Relaxed structures from a DFT study of the reaction Si-H* + Cu(acac)2 → Si-Cu(acac)* + Hacac (ligand exchange on a hydrogen-ended surface) on Si(100)-(2×1), with one H on each dimer atom

They can include metastable forms and reference structures, such as a clean host or a free molecule. Learned potentials proposed many of the starting structures, and made any amorphous part.

A slab (C10CuH38O4Si56, net moment 1 μB), relaxed in r2SCAN+rVV10 with the first 32 atoms held:
109
Lattice="10.8715 0 0 0 10.8715 0 0 0 27.5" pbc="T T F"
H 0.806 0.806 6.005
H 6.239 0.804 6
H 1.912 1.912 6.005
H 7.35 1.914 6
H 3.524 3.524 6.005
H 8.957 3.522 6
H 4.63 4.63 6.005
H 10.068 4.632 6
H 0.804 6.239 6
H 6.242 6.242 6.005
H 7.348 7.348 6.005
H 1.914 7.35 6
H 3.522 8.957 6
H 8.959 8.959 6.005
H 4.632 10.068 6
H 10.066 10.066 6.005
Si 0 0 6.928
Si 5.436 0 6.928
Si 2.718 2.718 6.928
Si 8.154 2.718 6.928
Si 0 5.436 6.928
Si 5.436 5.436 6.928
Si 2.718 8.154 6.928
Si 8.154 8.154 6.928
Si 4.077 1.359 8.287
Si 9.513 1.359 8.287
Si 1.359 4.077 8.287
Si 6.795 4.077 8.287
Si 4.077 6.795 8.287
Si 9.513 6.795 8.287
Si 1.359 9.513 8.287
Si 6.795 9.513 8.287
Si 8.13 0.022 9.643
Si 5.459 2.694 9.643
Si 10.848 2.742 9.642
Si 8.177 5.413 9.644
Si 2.694 5.459 9.643
Si 0.024 8.131 9.644
Si 5.413 8.177 9.643
Si 2.741 10.848 9.644
Si 1.358 1.361 10.915
Si 4.076 4.077 10.915
Si 6.796 6.796 10.918
Si 9.512 9.512 10.918
Si 6.793 1.355 11.083
Si 9.514 4.078 11.084
Si 1.361 6.796 11.085
Si 4.077 9.511 11.085
Si 10.869 0.003 12.23
Si 2.716 2.718 12.231
Si 5.434 5.437 12.229
Si 8.155 8.153 12.237
Si 8.153 2.716 12.479
Si 0.003 5.438 12.485
Si 2.72 8.153 12.488
Si 5.436 10.867 12.487
Si 9.584 1.283 13.724
Si 3.998 1.434 13.72
Si 1.437 4.002 13.726
Si 6.721 4.152 13.714
Si 4.159 6.718 13.729
Si 9.441 6.871 13.73
Si 6.87 9.431 13.732
Si 1.279 9.592 13.721
Si 2.2 0.517 14.935
Si 0.497 2.217 14.942
Si 4.934 3.22 14.93
Si 3.231 4.924 14.944
Si 7.652 5.931 14.941
Si 10.366 8.667 14.946
Si 8.657 10.367 14.945
Si 5.956 7.633 14.951
H 2.567 0.156 16.334
H 0.123 2.591 16.34
H 5.324 2.828 16.313
H 2.856 5.298 16.343
H 8.02 5.538 16.334
H 10.783 8.298 16.329
H 8.261 10.766 16.336
H 5.606 7.987 16.352
H 3.695 8.823 17.233
H 9.822 6.545 17.841
C 3.697 9.262 18.234
O 6.011 9.63 18.28
H 2.748 9.767 18.394
C 4.872 10.19 18.368
H 1.117 1.192 18.493
H 6.031 3.709 18.541
O 8.462 8.721 18.469
Cu 7.703 10.481 18.512
C 4.659 0.683 18.586
H 3.641 1.038 18.645
O 6.933 1.348 18.704
O 9.384 0.455 18.842
C 5.692 1.613 18.758
H 4.321 3.286 18.837
C 9.951 6.951 18.847
C 9.645 8.422 18.824
H 3.81 8.439 18.942
C 5.355 3.043 19.077
C 10.466 10.73 19.133
H 0.09 6.743 19.192
C 10.642 9.342 19.169
C 0.756 0.765 19.433
H 9.228 6.444 19.488
H 0.738 8.956 19.456
H 1.577 0.242 19.922
H 0.418 1.594 20.055
H 5.516 3.207 20.146

A slab (C10CuH38O4Si56, net moment 1 μB), relaxed in r2SCAN+rVV10 with the first 32 atoms held:
109
Lattice="10.8715 0 0 0 10.8715 0 0 0 27.5" pbc="T T F"
H 0.806 0.806 6.005
H 6.239 0.804 6
H 1.912 1.912 6.005
H 7.35 1.914 6
H 3.524 3.524 6.005
H 8.957 3.522 6
H 4.63 4.63 6.005
H 10.068 4.632 6
H 0.804 6.239 6
H 6.242 6.242 6.005
H 7.348 7.348 6.005
H 1.914 7.35 6
H 3.522 8.957 6
H 8.959 8.959 6.005
H 4.632 10.068 6
H 10.066 10.066 6.005
Si 0 0 6.928
Si 5.436 0 6.928
Si 2.718 2.718 6.928
Si 8.154 2.718 6.928
Si 0 5.436 6.928
Si 5.436 5.436 6.928
Si 2.718 8.154 6.928
Si 8.154 8.154 6.928
Si 4.077 1.359 8.287
Si 9.513 1.359 8.287
Si 1.359 4.077 8.287
Si 6.795 4.077 8.287
Si 4.077 6.795 8.287
Si 9.513 6.795 8.287
Si 1.359 9.513 8.287
Si 6.795 9.513 8.287
Si 8.13 0.023 9.643
Si 5.459 2.695 9.644
Si 10.847 2.743 9.641
Si 8.176 5.413 9.644
Si 2.695 5.459 9.643
Si 0.023 8.13 9.645
Si 5.413 8.176 9.642
Si 2.742 10.848 9.643
Si 1.358 1.361 10.911
Si 4.078 4.079 10.919
Si 6.794 6.795 10.919
Si 9.51 9.512 10.918
Si 6.796 1.359 11.085
Si 9.513 4.077 11.084
Si 1.359 6.793 11.085
Si 4.079 9.511 11.083
Si -0.001 0.004 12.226
Si 2.714 2.719 12.227
Si 5.437 5.436 12.238
Si 8.15 8.154 12.236
Si 8.155 2.719 12.486
Si 0 5.435 12.487
Si 2.722 8.15 12.484
Si 5.438 10.868 12.484
Si 9.593 1.283 13.723
Si 3.999 1.434 13.712
Si 1.435 3.997 13.727
Si 6.722 4.155 13.73
Si 4.158 6.72 13.733
Si 9.434 6.871 13.726
Si 6.87 9.435 13.734
Si 1.281 9.589 13.712
Si 2.21 0.505 14.929
Si 4.928 3.216 14.932
Si 3.228 4.923 14.944
Si 10.369 8.662 14.936
Si 8.666 10.367 14.94
Si 0.506 2.209 14.951
Si 7.648 5.944 14.954
Si 5.944 7.648 14.961
H 2.607 0.109 16.313
H 0.122 2.587 16.342
H 5.295 2.808 16.317
H 2.852 5.294 16.343
H 8.032 5.561 16.346
H 10.784 8.274 16.311
H 8.28 10.774 16.333
H 5.567 8.025 16.355
H 3.724 9.583 17.841
H 2.029 1.145 18.202
H 6.388 4.145 18.225
H 10.016 6.921 18.227
Cu 8.166 0.089 18.503
O 7.391 1.838 18.539
O 6.474 10.077 18.496
O 9.848 0.986 18.612
O 8.934 9.213 18.645
C 5.357 10.634 18.726
C 0.099 0.427 18.801
C 6.168 2.094 18.765
C 10.167 8.962 18.825
C 4.181 9.702 18.828
C 5.152 1.139 18.874
H 0.943 2.389 18.867
H 4.774 3.747 18.876
C 0.313 9.918 18.888
C 1.273 1.357 18.961
C 5.841 3.549 18.956
H 0.702 7.324 18.998
C 10.501 7.508 19.008
H 1.325 9.57 19.043
H 4.149 1.485 19.08
H 4.518 8.722 19.163
H 3.424 10.095 19.504
H 1.738 1.211 19.939
H 6.185 3.858 19.947
H 10.089 7.171 19.963

A slab (C10CuH38O4Si56, net moment 1 μB), relaxed in r2SCAN+rVV10 with the first 32 atoms held:
109
Lattice="10.8715 0 0 0 10.8715 0 0 0 27.5" pbc="T T F"
H 0.806 0.806 6.005
H 6.239 0.804 6
H 1.912 1.912 6.005
H 7.35 1.914 6
H 3.524 3.524 6.005
H 8.957 3.522 6
H 4.63 4.63 6.005
H 10.068 4.632 6
H 0.804 6.239 6
H 6.242 6.242 6.005
H 7.348 7.348 6.005
H 1.914 7.35 6
H 3.522 8.957 6
H 8.959 8.959 6.005
H 4.632 10.068 6
H 10.066 10.066 6.005
Si 0 0 6.928
Si 5.436 0 6.928
Si 2.718 2.718 6.928
Si 8.154 2.718 6.928
Si 0 5.436 6.928
Si 5.436 5.436 6.928
Si 2.718 8.154 6.928
Si 8.154 8.154 6.928
Si 4.077 1.359 8.287
Si 9.513 1.359 8.287
Si 1.359 4.077 8.287
Si 6.795 4.077 8.287
Si 4.077 6.795 8.287
Si 9.513 6.795 8.287
Si 1.359 9.513 8.287
Si 6.795 9.513 8.287
Si 8.132 0.024 9.644
Si 5.461 2.695 9.643
Si 10.848 2.739 9.644
Si 8.176 5.412 9.643
Si 2.695 5.46 9.643
Si 0.023 8.132 9.644
Si 5.41 8.177 9.642
Si 2.741 10.848 9.644
Si 1.358 1.356 10.92
Si 4.079 4.079 10.915
Si 6.791 6.794 10.913
Si 9.514 9.515 10.92
Si 6.799 1.361 11.084
Si 9.511 4.074 11.084
Si 1.358 6.795 11.083
Si 4.076 9.513 11.084
Si 2.719 2.721 12.226
Si 5.437 5.437 12.236
Si 8.146 8.155 12.224
Si 0.003 10.869 12.243
Si 5.44 0.002 12.48
Si 8.157 2.717 12.493
Si 10.869 5.433 12.48
Si 2.716 8.153 12.485
Si 9.594 1.281 13.737
Si 4.003 1.437 13.713
Si 1.434 3.999 13.72
Si 6.719 4.156 13.733
Si 4.153 6.722 13.725
Si 9.429 6.872 13.708
Si 6.873 9.44 13.723
Si 1.284 9.581 13.737
Si 2.222 0.507 14.937
Si 0.526 2.203 14.942
Si 4.92 3.229 14.936
Si 3.219 4.933 14.939
Si 7.64 5.959 14.94
Si 5.937 7.659 14.945
Si 10.358 8.645 14.942
Si 8.666 10.358 14.946
H 2.613 0.166 16.334
H 0.198 2.565 16.347
H 5.285 2.849 16.332
H 2.842 5.307 16.337
H 8.017 5.607 16.341
H 5.561 8.035 16.342
H 10.705 8.203 16.322
H 8.281 10.728 16.337
H 9.313 3.692 17.15
H 2.316 8.627 17.163
H 4.972 10.702 17.598
C 9.167 3.488 18.214
H 6.641 2.7 18.277
C 2.288 8.755 18.25
H 4.706 1.395 18.396
C 7.295 1.847 18.391
C 8.675 2.078 18.38
O 0.231 9.875 18.422
C 5.22 0.439 18.472
C 6.713 0.586 18.544
O 9.575 1.184 18.47
H 2.766 9.709 18.471
H 8.45 4.213 18.595
H 10.131 3.608 18.707
H 2.843 7.939 18.71
C 0.854 8.797 18.692
O 7.35 10.376 18.742
Cu 9.249 10.195 18.758
C 0.307 7.683 19.336
H 4.87 10.766 19.351
H 0.959 6.846 19.545
O 8.954 8.477 19.527
C 9.843 7.597 19.741
H 8.403 6.079 20.149
H 10.084 5.577 20.491
C 9.375 6.401 20.522
H 9.233 6.704 21.563

A slab (C10CuH38O4Si56, net moment 1 μB), relaxed in r2SCAN+rVV10 with the first 32 atoms held:
109
Lattice="10.8715 0 0 0 10.8715 0 0 0 27.5" pbc="T T F"
H 0.806 0.806 6.006
H 6.239 0.804 6
H 1.912 1.912 6.006
H 7.35 1.914 6
H 3.524 3.524 6.006
H 8.957 3.522 6
H 4.63 4.63 6.006
H 10.068 4.632 6
H 0.804 6.239 6
H 6.242 6.242 6.006
H 7.348 7.348 6.006
H 1.914 7.35 6
H 3.522 8.957 6
H 8.959 8.959 6.006
H 4.632 10.068 6
H 10.066 10.066 6.006
Si 0 0 6.928
Si 5.436 0 6.928
Si 2.718 2.718 6.928
Si 8.154 2.718 6.928
Si 0 5.436 6.928
Si 5.436 5.436 6.928
Si 2.718 8.154 6.928
Si 8.154 8.154 6.928
Si 4.077 1.359 8.287
Si 9.513 1.359 8.287
Si 1.359 4.077 8.287
Si 6.795 4.077 8.287
Si 4.077 6.795 8.287
Si 9.513 6.795 8.287
Si 1.359 9.513 8.287
Si 6.795 9.513 8.287
Si 8.13 0.026 9.643
Si 5.459 2.695 9.644
Si 10.848 2.741 9.643
Si 8.178 5.412 9.643
Si 2.696 5.459 9.645
Si 0.023 8.131 9.644
Si 5.413 8.176 9.643
Si 2.742 10.849 9.642
Si 1.36 1.359 10.914
Si 4.077 4.075 10.919
Si 6.794 6.792 10.916
Si 9.514 9.516 10.916
Si 6.796 1.363 11.086
Si 9.512 4.076 11.085
Si 1.357 6.793 11.084
Si 4.077 9.512 11.082
Si 0.003 0.003 12.231
Si 2.714 2.719 12.232
Si 5.438 5.431 12.236
Si 8.152 8.156 12.225
Si 5.435 0.003 12.481
Si 8.157 2.719 12.491
Si -0.001 5.433 12.486
Si 2.716 8.155 12.48
Si 9.599 1.285 13.727
Si 3.994 1.432 13.72
Si 1.43 3.993 13.731
Si 6.722 4.154 13.739
Si 4.15 6.718 13.717
Si 9.436 6.878 13.715
Si 6.874 9.443 13.716
Si 1.282 9.589 13.722
Si 2.21 0.502 14.947
Si 4.92 3.221 14.938
Si 3.222 4.929 14.939
Si 7.644 5.965 14.94
Si 5.935 7.657 14.928
Si 10.367 8.657 14.942
Si 8.67 10.362 14.931
Si 0.508 2.208 14.968
H 2.61 0.094 16.327
H 5.275 2.829 16.335
H 2.856 5.303 16.338
H 8.027 5.628 16.342
H 5.541 8.029 16.32
H 10.736 8.271 16.334
H 8.278 10.752 16.312
H 0.129 2.586 16.36
H 8.041 3.349 17.005
H 1.51 6.848 18.005
C 7.822 3.169 18.062
H 3.537 1.577 18.226
H 6.77 3.389 18.238
O 9.423 1.506 18.435
C 8.176 1.747 18.38
H 5.375 9.719 18.374
H 6.139 1.129 18.466
C 7.164 0.798 18.551
H 8.453 3.845 18.637
H 6.523 8.376 18.629
Cu 10.223 10.677 18.726
O 1.005 0.744 18.849
O 0.168 8.961 18.812
C 7.404 10.311 18.784
C 6.237 9.378 18.945
O 8.55 9.772 18.879
C 1.793 7.282 18.967
C 1.408 8.733 18.973
C 2.139 0.216 19.068
H 2.859 7.133 19.129
C 2.391 9.714 19.138
C 3.275 1.188 19.216
H 3.404 9.389 19.315
H 4.156 0.728 19.659
H 1.224 6.751 19.733
H 2.952 2.036 19.82
H 5.956 9.331 20.002

A slab (C5CuH30O2Si56, net moment 1 μB), relaxed in r2SCAN+rVV10 with the first 32 atoms held:
94
Lattice="10.8715 0 0 0 10.8715 0 0 0 27.5" pbc="T T F"
H 0.806 0.806 6.005
H 6.239 0.804 6
H 1.912 1.912 6.005
H 7.35 1.914 6
H 3.524 3.524 6.005
H 8.957 3.522 6
H 4.63 4.63 6.005
H 10.068 4.632 6
H 0.804 6.239 6
H 6.242 6.242 6.005
H 7.348 7.348 6.005
H 1.914 7.35 6
H 3.522 8.957 6
H 8.959 8.959 6.005
H 4.632 10.068 6
H 10.066 10.066 6.005
Si 0 0 6.928
Si 5.436 0 6.928
Si 2.718 2.718 6.928
Si 8.154 2.718 6.928
Si 0 5.436 6.928
Si 5.436 5.436 6.928
Si 2.718 8.154 6.928
Si 8.154 8.154 6.928
Si 4.077 1.359 8.287
Si 9.513 1.359 8.287
Si 1.359 4.077 8.287
Si 6.795 4.077 8.287
Si 4.077 6.795 8.287
Si 9.513 6.795 8.287
Si 1.359 9.513 8.287
Si 6.795 9.513 8.287
Si 8.131 0.023 9.647
Si 5.458 2.695 9.644
Si 10.849 2.739 9.641
Si 8.178 5.412 9.641
Si 2.695 5.459 9.645
Si 0.021 8.133 9.647
Si 5.414 8.176 9.64
Si 2.741 10.848 9.641
Si 1.361 1.36 10.916
Si 4.077 4.077 10.92
Si 6.792 6.792 10.913
Si 9.511 9.515 10.928
Si 6.794 1.36 11.086
Si 9.513 4.075 11.077
Si 1.358 6.797 11.086
Si 4.08 9.512 11.077
Si 0.003 0.003 12.242
Si 2.718 2.716 12.234
Si 5.437 5.436 12.234
Si 8.148 8.152 12.235
Si 5.428 0.002 12.483
Si 8.153 2.724 12.482
Si 0.002 5.426 12.479
Si 2.73 8.153 12.48
Si 9.59 1.3 13.73
Si 3.993 1.434 13.731
Si 1.433 3.993 13.727
Si 6.719 4.158 13.728
Si 4.158 6.718 13.729
Si 9.419 6.843 13.714
Si 6.851 9.432 13.725
Si 1.316 9.605 13.721
Si 4.929 3.225 14.941
Si 3.223 4.927 14.94
Si 10.402 8.626 14.874
Si 8.638 10.38 14.892
Si 2.21 0.518 14.974
Si 0.504 2.217 14.967
Si 7.639 5.943 14.964
Si 5.938 7.647 14.963
H 0.119 2.625 16.348
H 5.31 2.85 16.335
H 2.846 5.304 16.336
H 10.738 8.263 16.339
H 2.602 0.127 16.358
H 8.031 5.561 16.352
H 5.555 8.029 16.353
Cu 9.56 9.62 16.79
O 10.617 0.003 17.831
O 8.389 9.015 18.195
C 10.291 0.305 19.022
H 0.239 2.268 19.033
C 8.387 9.572 19.338
H 1.297 1.037 19.697
C 0.259 1.376 19.662
H 6.375 9.082 19.827
C 9.247 10.598 19.761
C 7.358 9.042 20.299
H 7.57 7.99 20.501
H 10.799 1.63 20.666
H 9.099 0.1 20.765
H 7.336 9.59 21.239

A slab (C5CuH30O2Si56, net moment 1 μB), relaxed in r2SCAN+rVV10 with the first 32 atoms held:
94
Lattice="10.8715 0 0 0 10.8715 0 0 0 27.5" pbc="T T F"
H 0.806 0.806 6.005
H 6.239 0.804 6
H 1.912 1.912 6.005
H 7.35 1.914 6
H 3.524 3.524 6.005
H 8.957 3.522 6
H 4.63 4.63 6.005
H 10.068 4.632 6
H 0.804 6.239 6
H 6.242 6.242 6.005
H 7.348 7.348 6.005
H 1.914 7.35 6
H 3.522 8.957 6
H 8.959 8.959 6.005
H 4.632 10.068 6
H 10.066 10.066 6.005
Si 0 0 6.928
Si 5.436 0 6.928
Si 2.718 2.718 6.928
Si 8.154 2.718 6.928
Si 0 5.436 6.928
Si 5.436 5.436 6.928
Si 2.718 8.154 6.928
Si 8.154 8.154 6.928
Si 4.077 1.359 8.287
Si 9.513 1.359 8.287
Si 1.359 4.077 8.287
Si 6.795 4.077 8.287
Si 4.077 6.795 8.287
Si 9.513 6.795 8.287
Si 1.359 9.513 8.287
Si 6.795 9.513 8.287
Si 8.13 0.023 9.646
Si 5.458 2.695 9.645
Si 10.849 2.739 9.64
Si 8.178 5.412 9.641
Si 2.695 5.459 9.645
Si 0.021 8.133 9.647
Si 5.414 8.176 9.64
Si 2.741 10.848 9.641
Si 1.362 1.361 10.916
Si 4.077 4.077 10.921
Si 6.792 6.792 10.914
Si 9.511 9.515 10.927
Si 6.794 1.36 11.086
Si 9.513 4.074 11.077
Si 1.359 6.795 11.085
Si 4.08 9.512 11.077
Si 0.002 0.004 12.239
Si 2.717 2.717 12.236
Si 5.437 5.436 12.235
Si 8.149 8.152 12.236
Si 5.429 0.002 12.483
Si 8.152 2.724 12.483
Si 0.002 5.424 12.479
Si 2.73 8.152 12.478
Si 9.591 1.301 13.728
Si 3.994 1.434 13.732
Si 1.434 3.994 13.73
Si 6.72 4.159 13.731
Si 4.16 6.72 13.728
Si 9.42 6.841 13.713
Si 6.852 9.433 13.726
Si 1.314 9.604 13.715
Si 4.928 3.225 14.943
Si 3.225 4.93 14.941
Si 10.408 8.618 14.875
Si 8.64 10.383 14.892
Si 2.209 0.515 14.969
Si 0.505 2.214 14.967
Si 7.639 5.945 14.967
Si 5.939 7.648 14.965
H 5.304 2.85 16.339
H 2.85 5.31 16.335
H 10.764 8.251 16.329
H 2.593 0.123 16.356
H 0.122 2.605 16.354
H 8.032 5.563 16.354
H 5.551 8.031 16.352
Cu 9.501 9.558 16.782
O 10.436 10.744 17.993
O 8.312 8.731 18.062
C 10.092 10.847 19.213
C 8.271 9.12 19.272
H 10.646 1.99 19.599
H 6.248 8.641 19.717
H 1.056 0.825 19.874
C 9.084 10.107 19.851
C 10.858 0.999 20.005
H 7.386 7.352 20.06
C 7.239 8.432 20.124
H 8.918 10.318 20.898
H 10.61 0.986 21.064
H 7.274 8.745 21.165

A slab (C5CuH30O2Si56, net moment 1 μB), relaxed in r2SCAN+rVV10 with the first 32 atoms held:
94
Lattice="10.8715 0 0 0 10.8715 0 0 0 27.5" pbc="T T F"
H 0.806 0.806 6.005
H 6.239 0.804 6
H 1.912 1.912 6.005
H 7.35 1.914 6
H 3.524 3.524 6.005
H 8.957 3.522 6
H 4.63 4.63 6.005
H 10.068 4.632 6
H 0.804 6.239 6
H 6.242 6.242 6.005
H 7.348 7.348 6.005
H 1.914 7.35 6
H 3.522 8.957 6
H 8.959 8.959 6.005
H 4.632 10.068 6
H 10.066 10.066 6.005
Si 0 0 6.928
Si 5.436 0 6.928
Si 2.718 2.718 6.928
Si 8.154 2.718 6.928
Si 0 5.436 6.928
Si 5.436 5.436 6.928
Si 2.718 8.154 6.928
Si 8.154 8.154 6.928
Si 4.077 1.359 8.287
Si 9.513 1.359 8.287
Si 1.359 4.077 8.287
Si 6.795 4.077 8.287
Si 4.077 6.795 8.287
Si 9.513 6.795 8.287
Si 1.359 9.513 8.287
Si 6.795 9.513 8.287
Si 8.132 0.023 9.646
Si 5.459 2.695 9.644
Si 10.849 2.739 9.642
Si 8.178 5.412 9.64
Si 2.694 5.46 9.645
Si 0.021 8.133 9.647
Si 5.413 8.176 9.639
Si 2.74 10.848 9.642
Si 1.36 1.359 10.918
Si 4.076 4.077 10.919
Si 6.791 6.791 10.912
Si 9.512 9.516 10.928
Si 6.795 1.36 11.085
Si 9.513 4.076 11.078
Si 1.359 6.797 11.086
Si 4.08 9.513 11.076
Si 0.004 0.001 12.246
Si 2.717 2.718 12.232
Si 5.437 5.435 12.233
Si 8.146 8.152 12.232
Si 5.429 0.003 12.48
Si 8.155 2.724 12.483
Si 0.002 5.427 12.48
Si 2.73 8.153 12.48
Si 9.59 1.298 13.732
Si 3.993 1.435 13.727
Si 1.432 3.992 13.727
Si 6.719 4.157 13.728
Si 4.157 6.717 13.728
Si 9.417 6.847 13.712
Si 6.85 9.431 13.723
Si 1.319 9.604 13.727
Si 4.928 3.224 14.941
Si 3.222 4.926 14.94
Si 10.403 8.625 14.88
Si 8.633 10.379 14.893
Si 2.217 0.518 14.977
Si 0.507 2.214 14.968
Si 7.638 5.944 14.96
Si 5.937 7.646 14.96
H 0.121 2.629 16.347
H 5.303 2.847 16.336
H 2.845 5.304 16.335
H 8.03 5.565 16.349
H 10.726 8.244 16.339
H 2.629 0.13 16.355
H 5.556 8.03 16.35
Cu 9.601 9.682 16.786
O 10.847 10.855 17.716
O 8.474 9.254 18.283
C 10.649 0.339 18.92
H 0.67 2.267 18.898
H 1.776 0.966 19.296
C 8.612 9.831 19.409
C 0.763 1.337 19.463
C 9.61 10.757 19.749
H 6.593 9.713 20.066
C 7.585 9.453 20.441
H 0.616 1.544 20.521
H 7.597 8.37 20.576
H 9.579 0.285 20.753
H 7.75 9.942 21.398

A slab (C5CuH30O2Si56, net moment 1 μB), relaxed in r2SCAN+rVV10 with the first 32 atoms held:
94
Lattice="10.8715 0 0 0 10.8715 0 0 0 27.5" pbc="T T F"
H 0.806 0.806 6.006
H 6.239 0.804 6
H 1.912 1.912 6.006
H 7.35 1.914 6
H 3.524 3.524 6.006
H 8.957 3.522 6
H 4.63 4.63 6.006
H 10.068 4.632 6
H 0.804 6.239 6
H 6.242 6.242 6.006
H 7.348 7.348 6.006
H 1.914 7.35 6
H 3.522 8.957 6
H 8.959 8.959 6.006
H 4.632 10.068 6
H 10.066 10.066 6.006
Si 0 0 6.928
Si 5.436 0 6.928
Si 2.718 2.718 6.928
Si 8.154 2.718 6.928
Si 0 5.436 6.928
Si 5.436 5.436 6.928
Si 2.718 8.154 6.928
Si 8.154 8.154 6.928
Si 4.077 1.359 8.287
Si 9.513 1.359 8.287
Si 1.359 4.077 8.287
Si 6.795 4.077 8.287
Si 4.077 6.795 8.287
Si 9.513 6.795 8.287
Si 1.359 9.513 8.287
Si 6.795 9.513 8.287
Si 8.129 0.022 9.645
Si 5.459 2.69 9.643
Si 10.848 2.741 9.639
Si 8.173 5.424 9.648
Si 2.695 5.46 9.642
Si 0.012 8.135 9.65
Si 5.419 8.174 9.646
Si 2.75 10.845 9.634
Si 1.38 1.365 10.897
Si 4.082 4.078 10.911
Si 6.802 6.812 10.945
Si 9.501 9.519 10.936
Si 6.789 1.348 11.086
Si 9.505 4.075 11.074
Si 1.356 6.796 11.079
Si 4.081 9.51 11.077
Si 0.03 0.003 12.203
Si 2.721 2.724 12.225
Si 5.445 5.424 12.231
Si 8.141 8.192 12.297
Si 8.145 2.714 12.473
Si 10.863 5.433 12.469
Si 2.728 8.149 12.472
Si 5.422 10.869 12.495
Si 9.624 1.303 13.667
Si 3.992 1.441 13.726
Si 1.428 4.005 13.708
Si 6.714 4.133 13.734
Si 4.148 6.7 13.708
Si 9.435 6.854 13.728
Si 1.302 9.591 13.703
Si 6.804 9.455 13.83
Si 2.199 0.518 14.928
Si 0.505 2.223 14.926
Si 4.906 3.231 14.948
Si 3.207 4.931 14.925
Si 7.65 5.916 14.943
Si 10.413 8.623 14.927
Si 8.806 10.362 14.852
Si 5.92 7.583 14.97
Cu 6.931 10.728 15.943
H 2.55 0.141 16.322
H 0.106 2.592 16.316
H 2.829 5.317 16.318
H 8.037 5.543 16.337
H 10.795 8.27 16.327
H 5.223 2.879 16.359
H 5.529 7.874 16.377
O 5.298 10.395 16.891
O 7.461 1.405 16.973
C 5.061 0.038 18.034
C 6.878 1.743 18.053
H 7.314 3.816 18.091
H 2.968 10.603 18.31
C 5.77 1.097 18.616
C 7.461 2.946 18.737
H 3.967 9.222 18.725
C 3.907 10.31 18.786
H 8.538 2.814 18.851
H 5.421 1.457 19.573
H 7.004 3.14 19.706
H 3.885 10.625 19.827

A slab (C5CuH30O2Si56, net moment 1 μB), relaxed in r2SCAN+rVV10 with the first 32 atoms held:
94
Lattice="10.8715 0 0 0 10.8715 0 0 0 27.5" pbc="T T F"
H 0.806 0.806 6.006
H 6.239 0.804 6
H 1.912 1.912 6.006
H 7.35 1.914 6
H 3.524 3.524 6.006
H 8.957 3.522 6
H 4.63 4.63 6.006
H 10.068 4.632 6
H 0.804 6.239 6
H 6.242 6.242 6.006
H 7.348 7.348 6.006
H 1.914 7.35 6
H 3.522 8.957 6
H 8.959 8.959 6.006
H 4.632 10.068 6
H 10.066 10.066 6.006
Si 0 0 6.928
Si 5.436 0 6.928
Si 2.718 2.718 6.928
Si 8.154 2.718 6.928
Si 0 5.436 6.928
Si 5.436 5.436 6.928
Si 2.718 8.154 6.928
Si 8.154 8.154 6.928
Si 4.077 1.359 8.287
Si 9.513 1.359 8.287
Si 1.359 4.077 8.287
Si 6.795 4.077 8.287
Si 4.077 6.795 8.287
Si 9.513 6.795 8.287
Si 1.359 9.513 8.287
Si 6.795 9.513 8.287
Si 8.13 0.024 9.644
Si 5.46 2.694 9.643
Si 10.849 2.741 9.645
Si 8.18 5.411 9.641
Si 2.694 5.46 9.645
Si 0.023 8.131 9.644
Si 5.413 8.177 9.644
Si 2.742 10.847 9.644
Si 1.36 1.36 10.919
Si 4.077 4.075 10.916
Si 6.795 6.79 10.913
Si 9.51 9.512 10.919
Si 6.795 1.361 11.085
Si 9.516 4.079 11.085
Si 1.358 6.796 11.086
Si 4.078 9.513 11.085
Si 2.721 2.718 12.235
Si 5.437 5.432 12.229
Si 8.156 8.144 12.229
Si 0.003 10.866 12.234
Si 8.154 2.723 12.484
Si 0 5.439 12.491
Si 2.717 8.155 12.485
Si 5.439 10.87 12.484
Si 9.589 1.29 13.721
Si 4.004 1.434 13.727
Si 1.443 4.005 13.727
Si 6.721 4.158 13.727
Si 4.16 6.722 13.717
Si 9.436 6.876 13.734
Si 6.889 9.446 13.716
Si 1.279 9.585 13.732
Si 2.21 0.508 14.942
Si 0.51 2.215 14.938
Si 4.936 3.222 14.946
Si 3.237 4.932 14.941
Si 7.641 5.952 14.949
Si 5.942 7.661 14.934
Si 10.35 8.675 14.951
Si 8.657 10.388 14.96
H 2.587 0.135 16.339
H 0.126 2.588 16.334
H 5.317 2.844 16.342
H 2.86 5.311 16.337
H 8.015 5.565 16.343
H 5.52 8.036 16.317
H 10.739 8.287 16.339
Cu 7.806 10.855 16.975
O 7.777 9.098 17.7
O 6.917 0.877 18.373
H 6.58 6.829 18.364
C 7.132 8.836 18.771
H 8.141 6.997 19.142
C 7.119 7.379 19.138
C 6.391 0.27 19.359
C 6.462 9.758 19.581
H 4.897 1.717 19.795
H 6.65 7.197 20.102
C 5.655 1.144 20.332
H 5.962 9.371 20.457
H 6.355 1.864 20.758
H 5.187 0.575 21.132
